Within r²SCAN, Cr at the coincidence interface of Ru(0001) with Si-terminated 3C-SiC(111) (most stable site, one solute atom per 0.76 nm², matched at 4:3 surface cells, rotated by 30°, SiC strained by 1.4% and 1.4%) (remark: an idealized interface, with no sites tried inside the SiC) is found to have a nearest C neighbor distance of the Cr solute of 2.46 angstrom, a nearest Ru neighbor distance of the Cr solute of 2.67 angstrom, a nearest Si neighbor distance of the Cr solute of 2.73 angstrom, a net atomic charge of the Cr solute (Bader) of 0.91 e, a μ_Hirshfeld(Cr solute) of 2.63 Bohr magnetons and an atomic volume of the Cr solute (Voronoi) of 14.3 Å³.